DFT results

- Na₂MgAlF₇ weberite: hybrid DFT (HSE06) calculated least direct gap 9.28 eV, calculated band gap with spin-orbit coupling 9.18 eV